DFT results

DFT (PBEsol) run on titanium disilicide (Cmcm, no. 63), random distribution of titanium vacancies, 6.1 defects per 100 lattice sites, i.e. 18% of the Ti sublattice finished: density of states at the Fermi level = 0.33 states/(eV atom)
PBEsol + non-self-consistent spin-orbit coupling on rescaled r2SCAN geometries run on tantalum monoarsenide (I4₁md, no. 109), free-standing (112) slab, 1.8 nm thick,, 16-atomic-layer slab, asymmetrically terminated, topmost layer Ta (remark: functionals differ widely on its moments; run without spin, though it may be magnetic) finished: density of states at the Fermi level = 0.488 states/(eV atom)
RPBE on rescaled r2SCAN geometries run on tungsten silicide (I4/mmm, no. 139), free-standing (110) slab, 0.68 nm thick,, 3-atomic-layer slab, ordered F adsorption on the top side at a coverage of 5.6 × 10¹⁴ atoms/cm² finished: N(EF) per atom of the conductor = 0.699 states/(eV atom)
LDA on PBEsol geometries run on iridium (Fm-3m, no. 225), aluminum atoms randomly occupying iridium lattice sites, 2.9 for every 100 atomic sites of the perfect crystal finished: density of states at the Fermi level = 0.87 states/(eV atom)
r2SCAN meta-GGA run on molybdenum (Im-3m, no. 229), free-standing (111) slab, 0.73 nm thick,, 8 monolayers finished: density of states at the Fermi level = 0.950 states/(eV atom)
RPBE on rescaled r2SCAN geometries run on nickel monoaluminide (Pm-3m, no. 221), free-standing [100] NW (diameter 1.71 nm), 56-atom Al₂₈Ni₂₈ repeat unit finished: density of states at the Fermi level = 0.565 states/(eV atom)
r2SCAN on PBEsol geometries run on Ta (Im-3m), randomly placed interstitial O atoms, 6.0 per 100 lattice sites finished: density of states at the Fermi level = 0.96 states/(eV atom)
PBEsol + non-self-consistent spin-orbit coupling on rescaled r2SCAN geometries run on gold (Fm-3m, no. 225), free-standing [100] NW (diameter 0.47 nm), 4 atoms/cell finished: density of states at the Fermi level = 0.752 states/(eV atom)
DFT (PBEsol) run on Al₂Sc (Fd-3m, no. 227), antisite mixing between the sublattices, LRO parameter 0.76, ordered = 1, random = 0 finished: density of states at the Fermi level = 0.63 states/(eV atom), energy per atom relative to the perfect crystal = 0.131 eV/atom
DFT (PBEsol) run on titanium monosilicide (Pnma, no. 62), random distribution of silicon vacancies, 12.0 defects per 100 lattice sites, i.e. 24% of the Si sublattice (remark: the lattice partly rebuilt itself on relaxing; a cell changed shape, which a film might not allow; not fully relaxed) finished: density of states at the Fermi level = 0.85 states/(eV atom)
RPBE on rescaled PBEsol geometries run on platinum (Fm-3m, no. 225), free-standing [110] NW (diameter 1.26 nm), 23 atoms/cell finished: density of states at the Fermi level = 1.73 states/(eV atom)
r2SCAN meta-GGA run on nickel monosilicide (Pnma, no. 62), free-standing (010) slab, 0.17 nm thick,, 1 ML thick (remark: as cut, the layer is separate chains rather than a bonded sheet; partly reconstructed from the ideal cut) finished: density of states at the Fermi level = 0.561 states/(eV atom)
r2SCAN meta-GGA run on cobalt disilicide (Fm-3m, no. 225), free-standing [110] NW (diameter 1.32 nm), 41-atom Co₁₄Si₂₇ repeat unit (remark: magnetic here, unlike the bulk, perhaps spuriously; functionals differ widely on its moments; its moments gain little, and may vanish with more k-points; another spin state competes) finished: density of states at the Fermi level = 0.399 states/(eV atom)
r2SCAN meta-GGA run on Cu (Fm-3m), free-standing 0.75 nm diameter [100] nanowire, 14 atoms per repeat finished: density of states at the Fermi level = 0.421 states/(eV atom)
PBEsol on rescaled r2SCAN geometries run on metallic rhodium (Fm-3m, no. 225), free-standing (111) slab, 1.1 nm thick,, 5-atomic-layer slab, ordered N adsorption on the top side at a coverage of 8 × 10¹⁴ atoms/cm² (remark: functionals differ widely on its moments) finished: N(EF) per atom of the conductor = 1.45 states/(eV atom)
DFT (PBEsol) run on Ru (P63/mmc), randomly placed interstitial B atoms, 12.0 per 100 lattice sites finished: density of states at the Fermi level = 0.82 states/(eV atom)